When ordered WS0.75SeTe0.25 (space group P3m1) is calculated with r²SCAN+D3(BJ), the volume is 20.1 Å³/atom.
When CoAg (space group P-6m2) is calculated with DFT (LDA) (remark: doubtful: it includes the strain energy of another functional's geometry), the formation energy is 0.52 eV/atom.
When BiNbBr8 (space group C2/m) (+1.5% biaxial strain in the (001) plane) is calculated with DFT (LDA), the energy relative to the unstrained cell is 1.946 meV/atom and the mean in-plane stress, positive in tension is 0.709 GPa.
When Cr2MoO9 (space group Cmmm) is calculated with DFT-PBEsol, the formation energy is -1.54 eV/atom.